DFT results

Formula & Symmetry & System & Theory & Result \\
\hline
Ca$_4$SeTe$_3$ & Cmmm, no. 65 & uniaxial strain ∥ [010]: +1.5% & DFT-PBEsol & E$_{strained}$ − E$_{unstrained}$ 1.846 meV atom⁻¹; applied uniaxial stress (σ > 0 for tension) 1.292 GPa \\
ScSeF & C2/m, no. 12 & (001) in-plane biaxial strain of +2.25%, no out-of-plane cell relaxation & rVV10 & E$_{strained}$ − E$_{unstrained}$ 9.346 meV atom⁻¹; average in-plane stress (σ$_{xx}$ + σ$_{yy}$)/2 (tensile > 0) 3.414 GPa \\
ordered MgSe$_{0.125}$S$_{0.125}$Te$_{0.75}$ & Pm & -2% uniaxial strain along [010] & DFT-PBEsol & E$_{strained}$ − E$_{unstrained}$ 1.380 meV atom⁻¹; applied uniaxial stress (σ > 0 for tension) -0.723 GPa \\
strontium orthogermanate (Sr$_2$GeO$_4$) & I4/mmm, no. 139 & biaxially strained by +0.5% in the (001) plane & rigid-ion Morse (force field) & E$_{strained}$ − E$_{unstrained}$ 0.411 meV atom⁻¹; average in-plane stress (σ$_{xx}$ + σ$_{yy}$)/2 (tensile > 0) 0.974 GPa \\
Ag3TiF7 & R3m & -2% uniaxial strain along [11-20] & r2SCAN+rVV10 & E$_{strained}$ − E$_{unstrained}$ 0.933 meV atom⁻¹; applied uniaxial stress (σ > 0 for tension) -1.191 GPa \\
Ge$_3$Si & P-4m2, no. 115 & under uniaxial strain of +3% in the [001] direction, other dimensions fixed & DFT-PBEsol & E$_{strained}$ − E$_{unstrained}$ 7.635 meV atom⁻¹; applied uniaxial stress (σ > 0 for tension) 3.670 GPa \\
Cd$_2$HfSnO$_6$ & R3, no. 146 & (0001) in-plane biaxial strain of +3%, no out-of-plane cell relaxation & DFT-PBEsol & E$_{strained}$ − E$_{unstrained}$ 30.06 meV atom⁻¹; average in-plane stress (σ$_{xx}$ + σ$_{yy}$)/2 (tensile > 0) 11.94 GPa \\
chalcopyrite silver gallium ditelluride & - & biaxially strained by +1.5% in the (110) plane & PET-OMat-S (machine-learned potential) & E$_{strained}$ − E$_{unstrained}$ 3.150 meV atom⁻¹; average in-plane stress (σ$_{xx}$ + σ$_{yy}$)/2 (tensile > 0) 1.041 GPa \\
TiNH & F-43m, no. 216 & applied [001]–[110] shear of +3% & DFT (r2SCAN) & E$_{strained}$ − E$_{unstrained}$ -0.165 meV atom⁻¹; shear stress τ 0.706 GPa \\
Cd$_5$Se$_3$Te$_2$ & R3m, no. 160 & uniaxial strain ∥ [0001]: +0.75% & N12 & E$_{strained}$ − E$_{unstrained}$ 0.222 meV atom⁻¹; applied uniaxial stress (σ > 0 for tension) 0.430 GPa \\
Sr$_3$Ca$_3$GeO$_8$ & C2/m, no. 12 & (001) in-plane biaxial strain of +3%, no out-of-plane cell relaxation & DFT (r2SCAN) & E$_{strained}$ − E$_{unstrained}$ 20.70 meV atom⁻¹; average in-plane stress (σ$_{xx}$ + σ$_{yy}$)/2 (tensile > 0) 6.610 GPa \\
LaInF$_6$ & Fm-3m, no. 225 & biaxially strained by -1% in the (001) plane & DFT (r2SCAN) & E$_{strained}$ − E$_{unstrained}$ 2.827 meV atom⁻¹; average in-plane stress (σ$_{xx}$ + σ$_{yy}$)/2 (tensile > 0) -2.178 GPa \\
orthorhombic copper germanium selenide & - & (001) in-plane biaxial strain of +1%, no out-of-plane cell relaxation & PET-MAD-S 1.6 (machine-learned potential) & E$_{strained}$ − E$_{unstrained}$ 1.829 meV atom⁻¹; average in-plane stress (σ$_{xx}$ + σ$_{yy}$)/2 (tensile > 0) 1.312 GPa \\
SnGe$_6$Si & I-4, no. 82 & biaxially strained by +1% in the (001) plane & DFT (r2SCAN) & E$_{strained}$ − E$_{unstrained}$ 1.914 meV atom⁻¹; average in-plane stress (σ$_{xx}$ + σ$_{yy}$)/2 (tensile > 0) 1.266 GPa \\
Ca$_2$AuBi & Fm-3m, no. 225 & biaxially strained by -0.75% in the (001) plane & SOGGA & E$_{strained}$ − E$_{unstrained}$ 1.046 meV atom⁻¹; average in-plane stress (σ$_{xx}$ + σ$_{yy}$)/2 (tensile > 0) -0.804 GPa \\
4H-germanium & - & biaxially strained by +1.2% in the (11-20) plane & GFN1-xTB (tight binding) & E$_{strained}$ − E$_{unstrained}$ 2.715 meV atom⁻¹; average in-plane stress (σ$_{xx}$ + σ$_{yy}$)/2 (tensile > 0) 1.500 GPa \\
Mg$_2$Cd$_3$S$_5$ & R3m, no. 160 & biaxially strained by +0.75% in the (0001) plane & DFT-PBEsol & E$_{strained}$ − E$_{unstrained}$ 0.838 meV atom⁻¹; average in-plane stress (σ$_{xx}$ + σ$_{yy}$)/2 (tensile > 0) 0.749 GPa \\
NaHClBr & Cm, no. 8 & biaxially strained by +0.75% in the (100) plane & r2SCAN+D3(BJ) & E$_{strained}$ − E$_{unstrained}$ -0.200 meV atom⁻¹; average in-plane stress (σ$_{xx}$ + σ$_{yy}$)/2 (tensile > 0) -0.173 GPa \\
SnCGeSi$_5$ & Pmm2, no. 25 & applied [001]–[010] shear of +6.75% & PET-MAD-S 1.6 (machine-learned potential) & E$_{strained}$ − E$_{unstrained}$ 19.04 meV atom⁻¹; shear stress τ 4.705 GPa \\
Ga$_2$AlB$_3$N$_2$P$_4$ & Cm, no. 8 & (001) in-plane biaxial strain of +1.5%, no out-of-plane cell relaxation & DFT (r2SCAN) & E$_{strained}$ − E$_{unstrained}$ 6.268 meV atom⁻¹; average in-plane stress (σ$_{xx}$ + σ$_{yy}$)/2 (tensile > 0) 4.924 GPa \\
CsRb$_2$Ir$_3$S$_6$ & Cm, no. 8 & (001) in-plane biaxial strain of +2%, no out-of-plane cell relaxation & DFT (r2SCAN) & E$_{strained}$ − E$_{unstrained}$ 11.28 meV atom⁻¹; average in-plane stress (σ$_{xx}$ + σ$_{yy}$)/2 (tensile > 0) 3.989 GPa \\
Mg$_4$Cd$_2$TeSe$_5$ & P1, no. 1 & uniaxial strain ∥ [001]: -2% & MACE-MPA-0 (machine-learned potential) & E$_{strained}$ − E$_{unstrained}$ 1.606 meV atom⁻¹; applied uniaxial stress (σ > 0 for tension) -0.863 GPa \\
FrK$_4$Br$_5$ & Immm, no. 71 & uniaxial strain ∥ [010]: +1.2% & PET-MAD-S 1.6+D3(BJ) (machine-learned potential) & E$_{strained}$ − E$_{unstrained}$ 0.644 meV atom⁻¹; applied uniaxial stress (σ > 0 for tension) 0.416 GPa \\
BaSrAsI & R3m, no. 160 & (11-20) in-plane biaxial strain of +1.6%, no out-of-plane cell relaxation & DFT (LDA) & E$_{strained}$ − E$_{unstrained}$ 3.951 meV atom⁻¹; average in-plane stress (σ$_{xx}$ + σ$_{yy}$)/2 (tensile > 0) 1.079 GPa \\